Crystal  Symmetry  Functional  Result
Na3La5Cl18  P-6, No. 174  r²SCAN+rVV10  n(La 5d) per atom summed over filled states 1.6; n(La 4f) per atom summed over filled states 0.2; barycentre of the filled part of the La 4f band referenced to the valence band edge E_v -1.22 eV; n(Cl 3p) per atom summed over filled states 5.5; barycentre of the filled part of the Cl 3p band referenced to the valence band edge E_v -1.42 eV
Sr2PdP3  P21/c  DFT (r2SCAN)  n(Pd 4d) per atom summed over filled states 9.4; band center ε_4d − E_F of occupied Pd states -3.34 eV; n(P 3p) per atom summed over filled states 4.0; band center ε_3p − E_F of occupied P states -3.39 eV
KBePuSe3  P21/m  r²SCAN+rVV10  n(K 3p) per atom summed over filled states 6.0; barycentre of the filled part of the K 3p band referenced to the valence band edge E_v -14.24 eV; n(Pu 6d) per atom summed over filled states 2.0; n(Pu 5f) per atom summed over filled states 5.3; barycentre of the filled part of the Pu 5f band referenced to the valence band edge E_v -0.73 eV; n(Se 4p) per atom summed over filled states 4.6
LiCa4Ag3  Pmm2, No. 25  DFT (r2SCAN)  n(Ag 4d) per atom summed over filled states 9.9; band center ε_4d − E_F of occupied Ag states -5.08 eV
Sr3Cu2Sc2O5S2  I4/mmm  DFT (r2SCAN)  n(S 3p) per atom summed over filled states 5.1; barycentre of the filled part of the S 3p band referenced to the valence band edge E_v -3.73 eV
MnWMoO6  Pc, No. 7  r²SCAN+U  n(Mn 3d) per atom summed over filled states 5.1; barycentre of the filled part of the Mn 3d band referenced to the valence band edge E_v -2.52 eV; n(W 5d) per atom summed over filled states 3.0; barycentre of the filled part of the W 5d band referenced to the valence band edge E_v -5.79 eV; n(Mo 4d) per atom summed over filled states 3.7; barycentre of the filled part of the Mo 4d band referenced to the valence band edge E_v -3.93 eV
ScAgZn4  F-43m, No. 216  DFT (r2SCAN)  n(Sc 3d) per atom summed over filled states 2.2; band center ε_3d − E_F of occupied Sc states -2.08 eV; n(Ag 4d) per atom summed over filled states 9.8; band center ε_4d − E_F of occupied Ag states -5.29 eV; n(Zn 3d) per atom summed over filled states 10; band center ε_3d − E_F of occupied Zn states -7.95 eV
In10SnS14  Pm  DFT (r2SCAN)  n(In 5s) per atom summed over filled states 1.0; barycentre of the filled part of the In 5s band referenced to the valence band edge E_v -5.73 eV; n(In 5p) per atom summed over filled states 1.5; n(Sn 5s) per atom summed over filled states 1.8; barycentre of the filled part of the Sn 5s band referenced to the valence band edge E_v -5.33 eV; n(Sn 5p) per atom summed over filled states 1.6
LaCrN2  Cmce  DFT (r2SCAN)  n(N 2p) per atom summed over filled states 4.0; band center ε_2p − E_F of occupied N states -4.15 eV
La2Pt4CuGe3  P-4m2, No. 115  DFT (r2SCAN)  n(Cu 3d) per atom summed over filled states 9.7; band center ε_3d − E_F of occupied Cu states -2.70 eV; n(Ge 4s) per atom summed over filled states 1.4; band center ε_4s − E_F of occupied Ge states -9.21 eV; n(Ge 4p) per atom summed over filled states 2.9; band center ε_4p − E_F of occupied Ge states -3.72 eV
C6H8N6O4  P-1  r²SCAN+rVV10  n(N 2p) per atom summed over filled states 3.2; barycentre of the filled part of the N 2p band referenced to the valence band edge E_v -5.81 eV
La3Fe4Ga4  I-43m  DFT (r2SCAN)  n(La 5d) per atom summed over filled states 2.2; band center ε_5d − E_F of occupied La states -2.07 eV; n(La 4f) per atom summed over filled states 0.2; band center ε_4f − E_F of occupied La states -1.29 eV; n(Fe 3d) per atom summed over filled states 6.6; band center ε_3d − E_F of occupied Fe states -2.70 eV
YZn9In2  R-3m, No. 166  DFT (r2SCAN)  n(Y 4d) per atom summed over filled states 2.8; band center ε_4d − E_F of occupied Y states -2.64 eV; n(Zn 3d) per atom summed over filled states 10; band center ε_3d − E_F of occupied Zn states -8.07 eV; n(In 5s) per atom summed over filled states 1.5; band center ε_5s − E_F of occupied In states -5.50 eV
Sr2Ni3AuSb4  P-4m2, No. 115  DFT (r2SCAN)  n(Ni 3d) per atom summed over filled states 9.0; band center ε_3d − E_F of occupied Ni states -1.72 eV; n(Au 5d) per atom summed over filled states 9.7; band center ε_5d − E_F of occupied Au states -5.21 eV; n(Sb 5s) per atom summed over filled states 1.7; band center ε_5s − E_F of occupied Sb states -9.81 eV
Ti6BiSb  Amm2, No. 38  DFT (r2SCAN)  n(Ti 3d) per atom summed over filled states 3.0; band center ε_3d − E_F of occupied Ti states -1.32 eV; n(Bi 6s) per atom summed over filled states 1.6; band center ε_6s − E_F of occupied Bi states -12.32 eV; n(Bi 6p) per atom summed over filled states 3.8; band center ε_6p − E_F of occupied Bi states -4.09 eV
Tl3Sc2InTe6  C2/m, No. 12  r²SCAN+rVV10  n(Tl 6s) per atom summed over filled states 1.9; band center ε_6s − E_F of occupied Tl states -5.33 eV; n(Tl 6p) per atom summed over filled states 1.1; n(Sc 3d) per atom summed over filled states 1.6; band center ε_3d − E_F of occupied Sc states -2.47 eV; n(In 5s) per atom summed over filled states 1.1